DFT results

crystal, space group, system, functional, remark, effective mass of electrons [m0]
trigonal Se, P3121, "+3% biaxial strain in the (0001) plane, other dimensions held", DFT (LDA), doubtful: it relaxed to a cell whose proportions differ from the given one's by over 8%, 0.08